Calculated properties

Sb on Ge's site next to a vacancy of Ge in diamond-cubic Ge (Fd-3m) (at the measured lattice, charge -1, spin 1, about C3v symmetry, nucleus: Ge with 4 Ge at 2.45 to 2.50 Å, 2.5 Å from the atom with the most spin, mean of 6 alike) was studied in r2SCAN on HSE06 geometries (remark: the ground state is unsure; probably depends on the cell's size; the isotropic part lacks core polarization), where its a_iso(⁷³Ge) equals -6.76 MHz and its uniaxial part (A∥ − A_iso)/2 of the Ge-73 hyperfine tensor equals -1.41 MHz.